DFT results

1. rhombohedral sodium indium plutonium iodide (Na₂InPuI₆) (R3): r2SCAN+rVV10 theoretical least direct gap 0.89 eV, theoretical band gap with spin-orbit coupling 0.84 eV